## LaPtAs (I4_1md), (110) facet, thickness t = 8.9 Å
LDA results
remark: doubtful: it includes the strain energy of another functional's geometry
E_surf: 1.1 J m-2

## Ba5Ag3 (Fmmm), In on the Ag site (In_Ag) (10-fold site), 1 out of 12
r2SCAN results
energy of substitution: -1.0 eV

## Mg5Ni3O8 (R-3m), neutral Ni-on-Mg antisite (site 1 of 3), 32-atom cell
vdW-DF-C09 results
net spin magnetisation per cell: 14 Bohr magnetons
largest local magnetic moment (spin contribution): 1.533 Bohr magnetons

## RaCd2Sb2 (P-3m1), (10-11) facet, thickness t = 11.1 Å
PBEsol results
E_vac − E_VBM: 3.7 eV

## Pt2Ni12Ge7 (P-6), Ga on the Ge site (Ga_Ge) (site 1 of 3), 1 out of 14
HSE06 results
DOS near E_F (about ±0.4 eV): 0.292 states/eV per atom

## Mo2SSe2Te, Br on the S site (Br_S) in a sheet, 25% Br doping
r2SCAN+D3(BJ)-ATM results
remark: doubtful
electron affinity: 3.8 eV

## MgZrN2 (I41/amd), (101) surface, 8.0 Å film
TM results
computed energy band gap: 1.7 eV

## MgSnPAs (Cc)
r2SCAN results
V/N: 26 Å³ per atom

## Hf2ZrCrN4 (Pmmm)
HISS results
DOS near E_F (about ±0.4 eV): 0.214 states/eV per atom
spin polarisation in the vicinity of the Fermi level: 1.69 %
largest local magnetic moment (spin contribution): 3.010 Bohr magnetons

## Bi3GaS3Te2Se (Pm)
r2SCAN+rVV10 results
density: 6.514 g/cm^3
average nearest-neighbour interatomic distance: 2.648 Å
lattice parameter a: 7.015 Å
b lattice parameter: 4.079 Å
cell length c: 10.45 Å
lattice parameter β (conventional cell): 106.0 degrees

## FeCo3Pd2 (P-3m1), (10-10) facet, thickness t = 4.5 Å
PBEsol results
DOS near E_F (about ±0.2 eV): 1.093 states/eV per atom
spin polarisation in the vicinity of the Fermi level: -67.98 %
largest local magnetic moment (spin contribution): 2.750 Bohr magnetons

## PdAuBi6 (R-3), (11-20) facet, thickness t = 3.5 Å
HISS results
computed energy band gap: 0.0 eV